Q: What does r2SCAN give for monoclinic YSc$_6$Zr$_3$ [No. 11]?
A: The maximum integrated spin magnetization within an atomic sphere is 0.38 μ_B.

Q: What does r²SCAN+U give for Tutton salt Tl$_2$Ni(SeO$_4$)$_2$·6H$_2$O?
A: The magnetic moment per atom is 0.06 μB/atom.

Task: estimate the r²SCAN+rVV10 result for orthorhombic Y$_2$InBi [No. 63].
Answer: electronic density of states N(E$_F$) with SO coupling 0.49 per eV per atom

Q: What does r2SCAN give for hexagonal ScZrCS [No. 186]?
A: The minimum zirconium–carbon bond distance d$_{min}$ is 2.32 Å, the minimum scandium–carbon bond distance d$_{min}$ is 2.34 Å and the minimum scandium–sulfur bond distance d$_{min}$ is 2.67 Å.

Q: What does r2SCAN give for monoclinic ordered AgGa$_{0.75}$Al$_{0.25}$ [No. 12]?
A: The E$_{form}$ is 0.04 eV/atom.

Task: estimate the r²SCAN+rVV10 result for rhombohedral KLiBe$_2$Cl$_6$ [No. 148].
Answer: electron effective mass m* 0.48 m_e

Q: What does HSE06 give for KLiO [Cmce]?
A: The computed E$_g$ (direct) is 4.12 eV and the computed band gap including spin-orbit coupling is 4.11 eV.

Task: estimate the r²SCAN+rVV10 result for orthorhombic Sr$_3$Pd$_2$As$_3$ [No. 63].
Answer: plasma frequency 2.26 eV, rms electron group velocity at E$_F$ 4.18 ×10⁵ m/s, product of resistivity and mean free path 45.0 ×10⁻¹⁶ Ω m², minimum plasma frequency 1.07 eV, largest principal plasma frequency 3.35 eV and ρλ product along the best axis 22.9 ×10⁻¹⁶ Ω m²